wurtzite AlN (space group No. 186), Li–Sc defect pair (Li_Al–Sc_Al), charge -1, spin 1/2, about Cs symmetry, nucleus: Al with 4 N at 1.85 to 1.91 Å, 1.85 Å from the atom with the most spin, mean of 2 alike | DD-PBE0 on HSE06 geometries (remark: the isotropic part lacks core polarization) | isotropic component of the aluminum-27 hyperfine interaction -25.2 MHz | ²⁷Al dipolar hyperfine coupling b (A∥ = a_iso + 2b) 1.08 MHz
alpha-Al2O3 (space group No. 167), Mg–Y defect pair (Mg_Al–Y_Al), charge +1, spin 1, about C1 symmetry, nucleus: Al with 6 O at 1.83 to 2.01 Å, 1.88 Å from the atom with the most spin | DFT-HSE06 (remark: the isotropic part lacks core polarization) | isotropic component of the aluminum-27 hyperfine interaction -12.8 MHz | ²⁷Al dipolar hyperfine coupling b (A∥ = a_iso + 2b) 0.56 MHz